Calculated properties

## In$_7$GaP$_7$As [Pm, No. 6], S on the P site ($\mathrm{S_{P}}$) (site 5 of 7), substitution level 1/14
r2SCAN results
unit cell dimension a: 7.173 Å
lattice parameter b: 4.199 Å
unit cell dimension c: 13.55 Å
mean dopant–neighbour distance over the 4 closest atoms: 2.633 Å
per-atom volume change ΔV/V$_0$: 0.575 %